DFT results

r2SCAN run on orthorhombic CoNi3Si8 (space group Cmmm) finished: density of states within about 0.4 eV of the Fermi level = 0.188 states/eV per atom
r2SCAN+rVV10 run on TiAl2, slab model of the (010) surface, ca. 12 Å thick, outermost aluminum exchanged for iridium finished: density of states within about 0.2 eV of the Fermi level = 0.697 states/eV per atom